Simulation summary

At the r2SCAN+SOC level, monoclinic Ta3Nb2 (C2/m) shows a volume of 18.0 Å³ per atom.
At the DFT-r2SCAN level, rhombohedral barium cyanamide (R-3m) (-0.5% (0001) biaxial strain) shows an energy relative to the unstrained cell of 0.330 meV/atom and a mean in-plane stress, positive in tension of -0.358 GPa.
According to DFT-HSE06, Cs2Li3At5 (C2/m) (+2.4% biaxial strain in the (100) plane) has a calculated band gap of 3.73 eV.
According to DFT-r2SCAN, orthorhombic K3Rb3OSe2 (Fmm2) has a formation energy of -1.18 eV per atom.
According to DSH, WO3 (Pbcn) (-1% uniaxial strain along [100]) has a calculated band gap of 3.50 eV. In the lab, unstrained WO3 (P21/c) shows a band gap of 2.7 eV.
At the LDA+U level, cubic InNi4Nd (F-43m) shows a net magnetic moment of 0.50 μB per atom.
According to DFT-HSE06, tetragonal Li2BeSiTe4 (I-4) has a calculated smallest direct gap of 2.687 eV.
At the r2SCANh level, In3Ga5P2As6 (R3m) shows a calculated smallest direct gap of 0.813 eV.
At the PET-MAD-S 1.6 (machine-learned potential) level, tetragonal NbTaAg6S8 (P-4m2) shows an elastic constant C44 of 10.17 GPa, a Poisson's ratio (Hill average) of 0.237, a longitudinal speed of sound in a polycrystal of 3.080 km/s, a transverse speed of sound in a polycrystal of 1.809 km/s and an elastic Debye temperature of 196.0 K.
At the BEEF-vdW level, hexagonal ZnCdRb2P2 (P-6m2) shows an elastic constant C44 of 13.09 GPa, a Poisson's ratio (Hill average) of 0.235, a longitudinal speed of sound in a polycrystal of 3.781 km/s, a transverse speed of sound in a polycrystal of 2.226 km/s and an elastic Debye temperature of 236.5 K.
According to DFT-PBEsol, tetragonal LiClF4 (I-4) has a mean electronic relative permittivity of 2.218, a long-wavelength refractive index (mean over directions) of 1.489 and a birefringence (extraordinary less ordinary index) of -0.291.
At the DFT-r2SCAN level, tetragonal Sc2BaO2 (I4/mmm) shows a density of 3.506 g/cm³, a mean distance to the nearest neighbour of 2.433 Å, a lattice constant a of 3.826 Å, a lattice constant c of 16.78 Å and a mean distance from the Sc site to its 4 nearest neighbours of 2.085 Å.